First-principles data

Q: What does DFT (r2SCAN) give for Al4AuPtY2 [Amm2]?
A: The real part of the dielectric constant at a wavelength of 633 nm is 2.8 and the imaginary permittivity ε″ at 633 nm is 26.

Task: estimate the DFT (r2SCAN) result for InRuY2C [P4/mmm].
Answer: real part of the dielectric constant at a wavelength of 633 nm 2.8 and imaginary permittivity ε″ at 633 nm 19

Q: What does DFT (r2SCAN) give for Co2MnHf3 [P4/mmm]?
A: The real part of the dielectric constant at a wavelength of 633 nm is 11 and the imaginary permittivity ε″ at 633 nm is 17.

Task: estimate the DFT (r2SCAN) result for Y4Ag3Au2 [P-3m1].
Answer: real part of the dielectric constant at a wavelength of 633 nm -7.3 and imaginary permittivity ε″ at 633 nm 12

Task: estimate the DFT (r2SCAN) result for Rh2HfSc [P4/mmm].
Answer: real part of the dielectric constant at a wavelength of 633 nm -2.5 and imaginary permittivity ε″ at 633 nm 9.9

Q: What does DFT (r2SCAN) give for AlNiCoMn [F-43m]?
A: The real part of the dielectric constant at a wavelength of 633 nm is 10 and the imaginary permittivity ε″ at 633 nm is 21.

Q: What does DFT (r2SCAN) give for TaSi [P213]?
A: The real part of the dielectric constant at a wavelength of 633 nm is 5.4 and the imaginary permittivity ε″ at 633 nm is 20.

Q: What does DFT (r2SCAN) give for SnZr2SiTe2 [P-4m2]?
A: The real part of the dielectric constant at a wavelength of 633 nm is 14 and the imaginary permittivity ε″ at 633 nm is 17.